the gas-phase protolysis CuCl + CH3CH2OH → Cu(CH3CH2O) + HCl | ωB97X-D3(BJ) | ΔrS(298 K, 1 bar) -0.3 J/(mol K) | ΔZPVE from reactants to products -13.2 kJ/mol